Simulation summary

- GaInNAs in R3m, (11-20) surface, slab thickness = 3.8 Å: r²SCAN ionization energy 5.61 eV
- SC16 AlAs, (001) surface, slab thickness = 3.5 Å: HSE06@PBE ionization energy 6.06 eV [experiment: AlAs (F-43m): ionisation energy = 6 eV]
- ordered GaTe$_{0.5}$Se$_{0.5}$ in P-3m1, 2D slab, layer number N = 1: PBE+D3(BJ) (remark: doubtful) ionization energy 5.05 eV
- 3C-SiC in F-43m, (110) surface, 12.3 Å film, hydrogen-capped: GGA-PBE ionization energy 5.08 eV
- ordered ZnSe$_{0.5}$Te$_{0.5}$ in P3m1, (11-20) surface, slab thickness = 4.2 Å: r²SCAN ionization energy 6.04 eV
- InAlO3 in P63/mmc, (10-10) surface, 5.6 Å film: LDA ionization energy 6.37 eV
- BP in P-6m2, 2D slab, layer number N = 1: LDA ionization energy 5.47 eV
- wurtzite ZnSe in P63mc, (10-10) surface, 3.4 Å film: GGA-PBEsol ionization energy 5.72 eV [experiment: ZnSe (F-43m): ionisation energy = 6.76 eV]
- c-BN, (110) surface, slab thickness = 5.1 Å: HSE03 ionization energy 7.26 eV
- Si2GeSn in P3m1, (11-20) surface, 6.2 Å film, hydrogen-capped: HSE ionization energy 5.50 eV
- ordered Sn$_{0.5}$Ge$_{0.5}$Bi$_{2}$Te$_{4}$ in C2/m, 2D slab, layer number N = 1: PW91 ionization energy 4.81 eV
- ordered MoS$_{0.5}$Se$_{1.5}$ in Cm, 2D slab, layer number N = 1: LDA (remark: doubtful) ionization energy 5.53 eV
- BiSbI$_{6}$ in R3, 2D slab, 3L: PBE+D3(BJ) ionization energy 6.11 eV
- ZrPtS2Se2 in Pm, sheet, 1 layer: MS2 (remark: doubtful) ionization energy 5.64 eV
- PdPtSe$_{2}$S$_{2}$ in Pc, 2D slab, 2L: HSE06@PBE ionization energy 5.73 eV
- In$_{2}$YN$_{3}$ in Immm, (010) surface, slab thickness = 9.7 Å: GGA-PBEsol ionization energy 4.16 eV